Simulation summary

[MS1] Sc3Pd2 in No. 127, (100)-oriented surface, thickness t = 7.3 Å: density of states within about 0.2 eV of the Fermi level = 1.079 states/eV per atom
[PBEsol+SOC] Sc2TaNbGe2, (001)-cut slab, approximately 15 Å thick, with Ti on the outermost Sc sites: work function = 3.7 eV